First-principles data

Calculations on CrTeI (Pmmn, orthorhombic) with r2SCAN+rVV10 yield a stiffness matrix element C44 of 13.3 GPa, a stiffness matrix element C55 of 17.4 GPa and a stiffness matrix element C66 of 19.9 GPa.